PBE+U gives Cu3Mn4LuO12 [#204] a max. atomic spin moment ms of 3.690 μ_B. PBE+U gives NaLiNi2F7 [C2/m] a max. atomic spin moment ms of 2.340 μ_B. rev-vdW-DF2 gives ordered MnSe0.25Te0.75 [#99] (+0.5% biaxial strain in the (001) plane) a max. atomic spin moment ms of 3.588 μ_B, an energy relative to the unstrained structure of 0.137 meV/atom and a ⟨σ∥⟩ (tension positive) of 0.251 GPa. PBE gives CrYB2 [#194] a max. atomic spin moment ms of 0.000 μ_B. PBEsol gives lithium hexafluoromanganate(IV) [#136] (-2.4% biaxial strain in the (001) plane) a max. atomic spin moment ms of 2.696 μ_B, an energy relative to the unstrained structure of 5.967 meV/atom and a ⟨σ∥⟩ (tension positive) of -3.277 GPa. PBE+U predicts that Co5SbO8 [#166] has a max. atomic spin moment ms of 2.700 μ_B. r2SCAN predicts that FeAgGe2O6 [#21] has a max. atomic spin moment ms of 4.040 μ_B. vdW-DF-C09 predicts that CoFeF4 [#65] (-2.4% uniaxial strain along [010], other dimensions held) has a max. atomic spin moment ms of 3.718 μ_B. PBE predicts that TaNiP2 [#62] has a max. atomic spin moment ms of 0.000 μ_B. LAK predicts that silver chromite [#12] (-3% biaxial strain in the (100) plane) has a max. atomic spin moment ms of 2.808 μ_B. PBE gives AlGa3Eu [#107] (+0.8% uniaxial strain along [001]) a max. atomic spin moment ms of 6.556 μ_B, an energy relative to the unstrained structure of 0.262 meV/atom and a σ (uniaxial, tension positive) of 0.643 GPa. r2SCAN predicts that WVMo2O8 [Pmmm] (remark: doubtful) has a max. atomic spin moment ms of 1.497 μ_B.